Computed values

CaMgSi2O6 (amorphous), reaction Mg-O + NH3 → Mg-NH2 + H-O of one molecule with one Mg-O bond, at one 1.96 Å bond picked as typical, with the attacked Mg bonded to 4 O, and the leaving O to 1 Si, 1 Mg and 1 Ca at angles of 104° and 127° to the bond, with the molecule beside it, before it reacts
functional: r2SCAN+rVV10
remark: a learned potential made the glass; other bonds change too
atoms-in-molecules (AIM) charge on the Mg undergoing attack: 1.68 e
AIM charge on the departing oxygen atom: -1.61 e
atoms-in-molecules (AIM) net charge of the molecule's nitrogen: -1.28 e
net Bader charge on the transferring H: 0.37 e